DFT results

- Heusler Ni2ZrGa: derived from r²SCAN and from harmonic phonons (PBEsol) harmonic heat capacity at 298 K by PBEsol, per volume 2.83 MJ/(m³·K)